Simulation summary

Within r2SCAN meta-GGA, a vanadium atom occupying a silicon lattice site adjacent to a native carbon interstitial in 4H-SiC (4H polytype, charge +3, Cs symmetry, atom: the defect's C, with 2 C and 1 V as neighbours) is found to have a largest principal self-force constant with all other atoms frozen of 62.1 eV/Å², an on-site IFC (intermediate axis, other atoms fixed) of 23.1 eV/Å² and an on-site IFC (softest axis, other atoms fixed) of 10.5 eV/Å².